Formula & Symmetry & System & Theory & Remark & Result \\
\hline
amorphous In-Ga-Zn oxide (In:Ga:Zn = 10:1:1) & - & Ga atom (neighbours O at 1.87, 1.88, 1.96 and 1.98 Å; H at 1.79 Å; nearest metal Zn at 3.01 Å; 1.79 Å from the defect) at an O vacancy holding one H (charge +1; as H on metal; the missing O was bonded to 1 In, 1 Ga and 1 Zn; nearest metals Ga at 1.8 Å, Zn at 2.0 Å, In at 2.2 Å, In at 3.3 Å and In at 3.7 Å) & HSE06 ΔSCF on r2SCAN geometries & not checked against measurements; a learned potential made the glass; the structure isn't a minimum in HSE06; without the cell's charged background, about 0.2 eV higher per unit of positive charge & Ga 2p core-level binding energy shift relative to the Ga average in the defect-free film -0.04 eV \\
GaAl7N8 & Cm & interstitial Au, an ordered alloy & HSE06 hybrid DFT & - & nearest-neighbour Au–N distance, charge state +1 1.95 Å; nearest-neighbour Au–N distance, charge state -1 2.12 Å \\
O3(ads) → O2(ads) + O(ads) on Ru(0001) at a CH2CHCHCH2 precoverage of 2.0 nm⁻² & - & 1.02 nm² cell & harmonic transition-state theory on r2SCAN+rVV10//rev-vdW-DF2 & the same calculation in rev-vdW-DF2 missed its lab check on clean surfaces' barriers; an adsorbed state may be short-lived; no saddle, as the path falls straight to the products; may be too fast, as any rise to the separated fragments isn't counted; a reactant or product has no intact minimum; further bonds break past the saddle & log10(k_rev/s⁻¹) at 300 °C, per site at unit coverages -13.7 \\
gas-phase reaction AlH(CH3)2 + PH3 → AlH(CH3)(PH2) + CH4 & - & - & transition-state theory with Eckart tunneling on r2SCAN-D4//ωB97X-D3(BJ) & the same calculation in ωB97M-V missed its lab check on rates & log₁₀ of the second-order rate constant (cm³ molecule⁻¹ s⁻¹) in the infinite-pressure limit at 100 °C -21.6; log₁₀ of the second-order rate constant (cm³ molecule⁻¹ s⁻¹) in the infinite-pressure limit at 200 °C -19.9; log₁₀ of the second-order rate constant (cm³ molecule⁻¹ s⁻¹) in the infinite-pressure limit at 300 °C -18.7; log₁₀ of the second-order rate constant (cm³ molecule⁻¹ s⁻¹) in the infinite-pressure limit at 400 °C -17.8 \\
m-zirconia & - & Hg substituting for Zr (Hg_Zr), charge -1, spin 1/2, about C1 symmetry, nucleus: O with 3 Zr at 2.15 to 2.24 Å and 1 Hg at 2.32 Å, 2.66 Å from the atom with the most spin & r2SCAN on HSE06 geometries & this charge is never the stable one; in a test radical the isotropic part was over 25% off the all-electron value & Fermi contact hyperfine coupling a_iso of ¹⁷O -25.2 MHz; uniaxial hyperfine constant b of the oxygen-17 nucleus (A∥ = a + 2b) -16.8 MHz \\
wurtzite gallium nitride & P63mc, hexagonal & S substituting for N next to Cd substituting for Ga (S_N–Cd_Ga), charge +1, spin 1/2, about C1 symmetry, nucleus: S with 3 Ga at 2.22 to 2.24 Å and 1 Cd at 2.40 Å, part of the defect, 3.48 Å from the atom with the most spin & PBEsol on HSE06 geometries & the isotropic part lacks core polarization & ³³S Fermi contact hyperfine coupling -0.28 MHz; b(³³S) [A∥ = a + 2b] 2.05 MHz \\
Al8SbAs7 & F-43m, cubic & S substituting for As (S_As), an ordered alloy, on the 24g site with 4 Al neighbours at a mean 2.47 Å & HSE06 hybrid DFT & - & nearest-neighbour S–Al distance, charge state +1 2.45 Å; magnitude of the S displacement from its lattice site for defect charge +1 0.01 Å \\
amorphous SiO2 surface with an F coverage of 4.1 nm⁻² & - & etch step (*O)SiF3 + CF3(g) → *O• + SiF3(CF3)(g) (CF3• breaking the last Si-O back bond, from the Si side; once the site has reacted with 2 HF), at a site where one Si atom starts bonded to F at 1.56, F at 1.57, F at 1.57, O at 1.60 Å, 1.45 nm² cell & HSE06-D3(BJ)//r2SCAN+rVV10 & not checked against measurements; one patch of a glass that a learned potential made; one site of one small amorphous model; other bonds change too; the surface is metastable, as it has a lower form & energy change of reaction, separated reactants to products after desorption 3.01 eV; energy change from the separated reactants to the products as adsorbed, desorption not included 2.53 eV; desorption energy of the volatile product 0.49 eV \\
Ru-site Cu at the commensurate RuAl(110)/TaN(0001) heterointerface, with TaN in the WC structure type and Ta-terminated & - & most stable site, one solute atom per 1.51 nm², matched at 6:10 surface cells, rotated by 24.7°, TaN strained by 1.6% and -0.5% & r2SCAN meta-GGA & an idealized interface, with no sites tried inside the TaN & distance from the Cu solute to the nearest Al atom 2.60 Å; distance from the Cu solute to the nearest Ru atom 2.87 Å; net Bader charge of the Cu solute -0.68 e; atomic volume of the Cu solute (Voronoi) 13.8 Å^3 \\
Hf0.5Zr0.5O2:Be (Pca2₁, 3.12% cation-site substitution, 1.56% of O sites vacant for charge balance) & - & (111) film at 0% biaxial strain, one quasi-random Zr16Hf15BeO63 cell, lowest unconstrained path found for polarization reversal in 32 formula units & r2SCAN+rVV10 & - & volume per cation site at the transition state 33.54 Å^3; calculated band gap (at the transition state) 4.38 eV \\
tetragonal P42/nmc Hf0.5Zr0.5O2 with La substituting 12.5% of the cation sites and charge-compensating vacancies on 3.12% of the O sites & - & clamped to the polar phase's (111) plane at +2% biaxial strain, in its own lowest orientation, one quasi-random Hf14Zr14La4O62 cell & DFT-LDA & not checked against measurements; the tetragonal cell is distorted, and is tetragonal only on average & pseudocubic lattice parameter b_pc, with a_pc ≤ b_pc ≤ c_pc 5.153 Å \\
amorphous In-Ga-Zn oxide (In:Ga:Zn = 1:1:4) & - & H atom (neighbours Zn at 1.68 Å (which has 4 O), In at 1.89 Å (4 O); nearest O at 2.62 and 2.65 Å) at an O vacancy holding two H (charge 0; as two H on metals; the missing O was bonded to 2 In and 2 Zn; nearest metals In at 2.0 Å, Zn at 2.1 Å, Zn at 2.2 Å, In at 2.9 Å and Ga at 3.1 Å) & r2SCAN meta-GGA & such values missed their lab check, which had only other elements; a learned potential made the glass & ²H quadrupolar coupling constant (C_Q) 0.061 MHz; asymmetry parameter η of the electric field gradient tensor 0.39 \\
zinc blende ZnSe & F-43m, cubic & selenium divacancy (V_Se–V_Se), charge +2 & r2SCAN meta-GGA & - & q_Bader(Zn) for one atom 0.9 Å from the defect center 0.32 e; q_Bader(Se) for one atom 2.7 Å from the defect center -0.81 e; q_Bader(Zn) for one atom 2.8 Å from the defect center 0.58 e; q_Bader(Se) for one atom 2.8 Å from the defect center -0.81 e; q_Bader(Zn) for one atom 3.8 Å from the defect center 0.77 e; q_Bader(Se) for one atom 3.8 Å from the defect center -0.79 e \\
Ga on Hf's site near the interface of amorphous HfO2 on amorphous InGa3Zn2O8 & - & 1.5 Å into the amorphous HfO2 from interface 2, at a site bonded to 6 O, Fermi level at the VBM of amorphous InGa3Zn2O8, against α-Ga and hcp Hf & r2SCAN meta-GGA & one site in one model; includes a wider rearrangement of the stack; not checked against measurements & E_form(q = 0) 7.02 eV \\
GeSe (amorphous) & - & reaction Ge-Ge + H2S → Ge-SH + H-Ge of one molecule with one Ge-Ge bond, at one 2.5 Å bond picked for a low product and as typical, with the attacked Ge bonded to 3 Se and 1 Ge, and the leaving Ge to 4 Ge at angles of 82°, 107° and 112° to the bond, with the molecule beside it, before it reacts & r2SCAN+rVV10 & a learned potential made the glass & interatomic distance between the attacked and leaving germanium atoms 2.47 Å; Ge–S distance (attacked atom to the molecule's S) 3.24 Å; interatomic distance between the reacting molecule's S and the migrating H 1.35 Å; d(Ge_leaving–H_transferred) 4.45 Å \\
bare Al(111) slab & - & one impact of a neutral 25 eV Ar atom, incident along the normal, aimed at a point 0.1 Å from the highest Al atom, on a line that passes 0.10 Å from Al at the top and 1.54 Å from Al 2.5 Å below the top, slab at 0 K, depths below the host's highest atom, negative above it & r2SCAN molecular dynamics & one trajectory, not a mean & change in potential energy ΔU at t = 68.5 fs 13.31 eV; change in potential energy ΔU at t = 111.9 fs 16.51 eV; change in potential energy ΔU at t = 154.7 fs 11.01 eV; change in potential energy ΔU at t = 197.6 fs 9.63 eV; change in potential energy ΔU at t = 256 fs 6.87 eV; change in potential energy ΔU at t = 283.3 fs 7.48 eV \\
reaction 5 Ti(N(CH3)2)2Cl2(g) + 3 SiCl4(g) + 6 H2(g) → Ti5Si3(s) + 10 CH3NCH2(g) + 22 HCl(g) & - & - & ωB97M-V with measured sublimation enthalpies and rev-vdW-DF2's formation energy of the solid & this method missed its lab check & reaction enthalpy ΔH at T = 298 K 27.94 eV \\
NiCl adsorbed at 5.7 Cl nm⁻² precoverage on the Ni-terminated δ-Ni2Si(100) surface (axes b<a<c) & - & 1.05 nm² cell & rev-vdW-DF2 & an adsorbed state may be short-lived & total net Bader charge summed over the adsorbate atoms -0.32 e; work-function difference between the surface with and without the adsorbate 0.05 eV; ω_max of the adsorbate (harmonic) 300 cm-1 \\
3C-SiC & F-43m & Ga on C's site, charge +1, 2 unpaired electrons, no free-carrier scattering, 1e20 defects/cm³ & PBEsol (partly with r2SCAN force constants) + T-matrix and Boltzmann transport & the same calculation in r2SCAN missed its lab check on dopants that give free carriers; leaves out scattering by the defect's spin or reorientation; rough, as its electronic state depends on the k-points; sensitive to a small gap between the defect's levels & mean rate of pure mass-difference scattering of phonons by defects at 2 THz 0.37 ns⁻¹; mean rate of pure mass-difference scattering of phonons by defects at 3 THz 2.5 ns⁻¹; mean rate of pure mass-difference scattering of phonons by defects at 4 THz 13 ns⁻¹; mean rate of pure mass-difference scattering of phonons by defects at 6 THz 190 ns⁻¹; mean rate of pure mass-difference scattering of phonons by defects at 8 THz 93 ns⁻¹; mean rate of pure mass-difference scattering of phonons by defects at 12 THz 63 ns⁻¹ \\
the first transition state in the aqueous cleavage of the Si-N bond of SiF2-NH in the ring SiF2NH(SiH2NH)3 (a cluster model of silicon nitride) by F⁻ & - & 3 further explicit waters, etchant at 1 mol/L, associative path; at this point: Si-O forms and H transfer & ωB97M-V/SMD//B3LYP-D4 & - & Si–N(leaving group) Wiberg bond index 0.79; IAO-derived charge of the silicon center 1.90 e; IAO partial charge of the leaving nitrogen atom -1.19 e; bond order (Wiberg) of the nascent Si–O bond 0.20 \\
PF3 on the Al/Ru-terminated (110) surface of RuAl & - & - & r2SCAN+rVV10//rev-vdW-DF2 & the same calculation in rev-vdW-DF2 missed its lab check; the slab's lower magnetic state isn't used & energy of adsorption (negative = exothermic) -2.42 eV; formation energy taking HF(g), PH3(g) and H2(g) as reference states -3.82 eV \\
C substituting for Si at the coincidence interface of tetragonal MoSi2(110) with Si-terminated 3C-SiC(111) & - & one solute atom per 0.71 nm², matched at 4:9 surface cells, rotated by 0.1°, SiC strained by -2% and -2.3% & DFT (PBEsol) & the same calculation in r2SCAN missed its lab check; an idealized interface, with no sites tried inside the SiC; a lower, rearranged form isn't counted; includes a transfer of charge that parted faces wouldn't have & free-surface minus interface segregation energy per solute atom (Rice-Wang, negative = embrittling), with the solute on the SiC fracture surface -0.86 eV \\
vacant oxygen site near the boundary between the Al2O3 overlayer and arsenic-terminated In0.5Ga0.5As(001) & - & 1.8 Å into the amorphous Al2O3 from interface 1, the upper As-terminated (001) face of In0.5Ga0.5As against Al2O3, at a site bonded to 4 Al & HISS & one site in one model; one charge is only metastable; the glass itself may hold the carrier; the same calculation in HSE06 missed its lab check & Fermi level position above the In0.5Ga0.5As VBM where the stable charge state changes between 0 and -1 1.46 eV; Fermi level position above the In0.5Ga0.5As VBM where the stable charge state changes between 0 and -2 1.27 eV; Fermi level position above the In0.5Ga0.5As VBM where the stable charge state changes between -1 and -2 1.07 eV \\
(111) face of bare iridium & - & ordered monolayer of the sulfonic acid C18H38O3S (R-SO3H → RSO3* + ½ H2, R = octadecyl), 4.49 molecules per nm², 2 per cell & BEEF-vdW on rev-vdW-DF2 geometries & not checked against measurements; a thicker slab probably binds a little more strongly & per-molecule reaction energy ΔE_r (from the uncoated surface and gaseous reactant, ΔE_r < 0 favorable) -1.61 eV \\
gas-phase reaction NiCl2 + CH3CH2OH → Ni(CH3CH2O)Cl + HCl & - & - & collision-limit rate theory on r2SCAN-D4//ωB97X-D3(BJ) & the same calculation in ωB97M-V missed its lab check on rates; no saddle was found, and the real rate may be far lower & log10 of an upper bound on the high-pressure-limit rate coefficient in cm³ molecule⁻¹ s⁻¹ at 100 °C -15.2; log10 of an upper bound on the high-pressure-limit rate coefficient in cm³ molecule⁻¹ s⁻¹ at 200 °C -13.9; log10 of an upper bound on the high-pressure-limit rate coefficient in cm³ molecule⁻¹ s⁻¹ at 300 °C -13.1; log10 of an upper bound on the high-pressure-limit rate coefficient in cm³ molecule⁻¹ s⁻¹ at 400 °C -12.5 \\
hafnon (hafnium silicate) & - & Cu substituting for Hf (Cu_Hf), net spin 3 μB at charge 0 and 2 μB at charge -1 & HSE06 hybrid DFT & the same atoms are lower as another defect; the spin is unsure & E(1-/0) - E_VBM 0.92 eV; E_CBM - E(1-/0) 6.32 eV \\
bare Si(001)-(2×1) surface, biaxial strain +1.5% & - & neutral In atom on Si's site, 2.44 nm² cell & r2SCAN+rVV10 & a bare dimer is flat rather than buckled in some state; on this stretched face a flat dimer may be lower & average In–host bond length in the topmost atomic layer 2.57 Å; ⟨d(In–host)⟩, layer 3, between dimer rows 2.56 Å; mean In–host bond length at a layer-4 site between the dimer rows 2.56 Å; mean distance from indium in the sixth atomic layer to its bonded host neighbours 2.54 Å; average length of the In–host bonds in the ninth atomic layer 2.54 Å \\
reaction Al(EtCp)Cl2* → Al(EtCp)Cl* + Cl* on Al-terminated Ni2Al3(10-11) & - & - & rev-vdW-DF2 & - & length of the breaking Al-Cl bond in the transition state 3.11 Å; ν_imag of the transition state (magnitude, slab frozen) 62 cm-1; total net Bader charge of the adsorbed species in the TS geometry -2.69 e; ZPE difference between transition state and initial state -0.04 eV \\
gas-phase ion-pair formation e⁻ + HfBr(NMe2) → HfBr⁻ + NMe2⁺ (rearranged) + e⁻ & - & - & CCSD(T)//ωB97X-D3(BJ) & not checked against measurements; the spin-orbit correction may lower a closed shell slightly too much & thermochemical onset at 0 K 9.36 eV \\
2H-WS2 & P63/mmc & Nb on W's site next to a vacancy of W, 2H polytype, at the measured lattice, charge -1, atom: W with 6 S at 2.39 to 2.40 Å, 3.2 Å from the defect & r2SCAN ΔSCF & such values missed their lab check, which had only other elements & change in tungsten 4f binding energy from its perfect-crystal value -0.45 eV; initial-state W 4f binding-energy shift with respect to the pristine crystal -0.43 eV; ΔE_B(W 4f) due to final-state effects (vs. the pristine host) -0.02 eV \\
CHF3 adsorbed on chlorinated monoclinic HfO2(-111), with 2.3 terminal Cl and 6.9 bridging Cl per nm² & - & coverage 0.76 per nm², intact & r2SCAN+rVV10 & - & shortest non-bonded adsorbate H to surface Cl distance 2.87 Å; largest adsorption-induced change in C-F bond length 0.009 Å; largest adsorption-induced change in C-H bond length -0.002 Å \\
a-InGaZnO (In:Ga:Zn = 1:3:6) & - & O atom (bonded to 1 Ga and 3 Zn; 3.66 Å from the defect) at interstitial H (charge -1; as a hydroxyl; nearest metals Zn at 2.3 Å, Zn at 2.4 Å, Ga at 2.6 Å, Zn at 2.6 Å and In at 3.0 Å) & HSE06 on r2SCAN geometries & such values missed their lab check; a learned potential made the glass; metals trap two of the electrons, and in HSE06 such forms are almost never as stable as charge +1; includes a lasting rearrangement of the glass & ¹⁷O NMR quadrupolar coupling parameter C_Q -3.27 MHz \\